Task: estimate the hybrid DFT (HSE06) result for triclinic Li5Ni3O10Sn2 (#1).
Answer: computed VBM–CBM gap 2.60 eV